Calculations on Ca substituting for Ag in Ag3NO3Se (R3c) (1 in 12) with HSE06 (remark: doubtful: it includes the strain energy of another functional's geometry) yield a ΔE_sub of -3.87 eV.